Computed values

Task: estimate the DD-r2SCAN result for interstitial Hf in diamond cubic Si (space group Fd-3m) (net spin 3 μB at charge +1 and 2 μB at charge 0) (remark: the spin is unsure).
Answer: mass-weighted displacement ΔQ between charge states +1 and 0 0.76 amu^½ Å and peak atomic displacement for the +1/0 charge-state pair 0.04 Å

Task: estimate the r2SCAN meta-GGA result for a Pd dopant on an Al site in α-Al2O3 (total magnetization (μB): 1 for q = 0, 2 for q = -1).
Answer: mass-weighted displacement ΔQ between charge states 0 and -1 1.59 amu^½ Å and peak atomic displacement for the 0/-1 charge-state pair 0.12 Å

Q: What does HISS give for Re on Hf's site in monoclinic HfO2 (space group P21/c) (net spin 3 μB at charge 0 and 2 μB at charge -1)?
A: The mass-weighted displacement ΔQ between charge states 0 and -1 is 1.49 amu^½ Å and the peak atomic displacement for the 0/-1 charge-state pair is 0.14 Å.

Task: estimate the HSE06 hybrid DFT result for a vacancy–Al defect pair (Va_O–Al_Ga) in GaInO4Zn (space group P2/m) (cation-ordered structure, O site coordinated by 2 Ga + 2 Zn, average distance 1.99 Å, total magnetic moment 1 μB for q = +1 and 0 μB for q = 0, metastable configuration for q = +1) (remark: one charge is never the lowest (negative U); the pair isn't bound at some charges).
Answer: mass-weighted displacement ΔQ between charge states +1 and 0 4.70 amu^½ Å and peak atomic displacement for the +1/0 charge-state pair 0.28 Å

Q: What does HSE06 hybrid DFT give for a vanadium dopant on a Si site in 4H-CSi (space group P63mc) (at a cubic (k) Si lattice site, total spin moment 1 μB in the 0 charge state and 2 μB in the -1 charge state)?
A: The mass-weighted displacement ΔQ between charge states 0 and -1 is 0.61 amu^½ Å and the peak atomic displacement for the 0/-1 charge-state pair is 0.07 Å.

Task: estimate the DD-r2SCAN result for antisite Si on the N sublattice in beta-N4Si3 (space group P63/m) (on N bonded to 3 Si at 1.73 Å on average, magnetization 1 μB per cell at charge +2 and 0 μB per cell at charge +1).
Answer: mass-weighted displacement ΔQ between charge states +2 and +1 1.18 amu^½ Å and peak atomic displacement for the +2/+1 charge-state pair 0.12 Å

Task: estimate the DD-r2SCAN result for a H–C defect pair (H_i–C_O) in low quartz (O2Si) (total magnetization (μB): 0 for q = +1, 1 for q = 0).
Answer: mass-weighted displacement ΔQ between charge states +1 and 0 1.80 amu^½ Å and peak atomic displacement for the +1/0 charge-state pair 0.15 Å

Q: What does DD-r2SCAN give for a W dopant on a Ga site in wurtzite GaN (total magnetization (μB): 1 for q = +2, 2 for q = +1)?
A: The mass-weighted displacement ΔQ between charge states +2 and +1 is 1.25 amu^½ Å and the peak atomic displacement for the +2/+1 charge-state pair is 0.09 Å.